Simulation summary

MoWO6, Nb-on-W substitution in a sheet, 1 in 4 | PBE | calculated E_gap (HOMO-LUMO) 0.000 eV
CdI2-type hafnium(IV) selenide, Nb-on-Hf substitution, 1 in 9 | PBEsol | calculated E_gap (HOMO-LUMO) 0.000 eV
MoWSe2Te2 [No. 156], neutral Te on the W site, 24-atom cell | PBE | calculated E_gap (HOMO-LUMO) 0.000 eV
GaBAs2 [No. 160], neutral Ga on the As site (next to 1 B), 28-atom cell | PBE | calculated E_gap (HOMO-LUMO) 0.000 eV